Simulation summary

We ran r²SCAN on Co3H8N22 in P21/c and found that its electron mass (along b) is 6.6 m_e, its electron mass (at 9° from c) is 9.2 m_e and its electron mass (at 9° from the normal to the bc plane) is 49 m_e.
When YNbCo4B4 in P4/mmm is calculated with r²SCAN, the volume is 10.6 Å³/atom.
When CdCl3Rb in Pnma is calculated with r2SCAN+rVV10, the elastic constant (C44) is 14.1 GPa, the elastic constant (C55) is 11.3 GPa and the elastic constant (C66) is 18.8 GPa.
We ran r²SCAN on ZrCo2GaAl4 in I4/mmm and found that its net moment is 0.06 μB/atom.
We ran r²SCAN on GeHf2Ni6 in P-3m1 and found that its states at the Fermi level per eV per atom of its element (Hf 5d) is 0.51, its states at the Fermi level per eV per atom of its element (Ni 3d) is 0.56, its states at the Fermi level per eV per atom of its element (Ge 4s) is 0.037 and its states at the Fermi level per eV per atom of its element (Ge 4p) is 0.41.
When CoF6FrMg in Imma is calculated with r2SCAN+U, the energy above hull is 0.0 meV/atom, the density is 5.08 g/cm³ and the formation energy with spin-orbit coupling is -2.971 eV/atom.
We ran r²SCAN on Bi2Ti4V in I4/mcm and found that its unscreened plasma energy of free electrons is 2.14 eV, its least unscreened plasma energy over polarisations is 1.69 eV, its lowest plasmon is 16.50 eV, its sunlight absorbed by an opaque piece is 45 %, its daylight through a 10 nm film is 19 % and its width of hyperbolic range is 0.00 eV.
We ran r²SCAN on CaN4Th3 in Pm-3m and found that its calculated band gap with spin-orbit coupling is 0.00 eV.
When AgBiPt4 in F-43m is calculated with r²SCAN, the colour CIELAB (L*) is 83, the colour CIELAB (a*) is 1, the colour CIELAB (b*) is 6 and the colour CIELAB (C*) is 6.
When Ba5SrAg4 in C2/m is calculated with r²SCAN, the resistivity times mean free path along worst axis is 78.0 ×10⁻¹⁶ Ω m².
We ran r²SCAN on Y3Pt2Al9 in Immm and found that its reflectance (450 nm) is 54 %, its reflectance (550 nm) is 55 %, its reflectance (633 nm) is 56 % and its reflectance (650 nm) is 56 %.
When Al2Au13 in P-1 is calculated with r²SCAN, the states at Fermi level with spin-orbit coupling is 0.30 per eV per atom.